First-principles data

Task: estimate the HISS result for the (100) surface of Rb2NiAs2 (Cmcm) (6.8 Å film).
Answer: electron affinity (EA) 1.11 eV